baddeleyite (zirconium(IV) oxide), Ag replacing Zr (Ag_Zr), charge +2, spin 1/2, about C1 symmetry, nucleus: Zr with 7 O at 2.03 to 2.28 Å, 2.17 Å from the atom with the most spin | r2SCAN on HSE06 geometries (remark: a lower, rearranged state exists; the isotropic part lacks core polarization; in a test radical the isotropic part was over 25% off the all-electron value) | axial ⁹¹Zr hyperfine coupling b (A∥ = a + 2b) -0.30 MHz